Calculated properties

We ran DFT (r2SCAN) on the (100) surface of Rb2VCl3F (space group Immm) (10.5 Å film) (remark: not the ground state) and found that its magnetization M is 0.43 μB/atom. When Co3Ni5 (space group No. 65) is calculated with mTASK, the magnetization M is 1.22 μB/atom. When the (110) facet of MnFePtNi3 (space group No. 99) (3.7 Å thick film) is calculated with HSEsol, the magnetization M is 1.79 μB/atom. We ran DFT (PBEsol) on the (11-20) facet of Rh4Co (space group No. 166) (4.0 Å thick film) (remark: doubtful) and found that its magnetization M is 0.38 μB/atom. When Ba2CrNbO6 (space group No. 225) is calculated with WC (remark: not the ground state), the magnetization M is 0.30 μB/atom. We ran DFT (r2SCAN) on the (110) facet of La2CrGa6 (space group No. 225) (6.3 Å thick film) (remark: not the ground state) and found that its magnetization M is 0.47 μB/atom. We ran hybrid DFT (HSE06) on K2AuCoO4 (space group No. 38) and found that its magnetization M is 0.25 μB/atom. When a (001) film of PtCu2 (about 11 Å thick, with Fe for the outermost Cu) is calculated with DFT (PBEsol), the magnetization M is 0.62 μB/atom.